Simulation summary

* Cu5Si [No. 189], -3% axial strain in the [11-20] direction: r²SCAN (remark: without LO-TO splitting) top optical phonon 296 cm⁻¹
* PdAuAgIn [No. 119]: PET-OMat-S (machine-learned potential) (remark: without LO-TO splitting) top optical phonon 151 cm⁻¹
* CoCu5 [No. 123]: HSE06 (remark: without LO-TO splitting) top optical phonon 234 cm⁻¹
* MgTiRuIr [No. 216], under biaxial strain of +2% in the (111) plane: PBEsol (remark: without LO-TO splitting) top optical phonon 356 cm⁻¹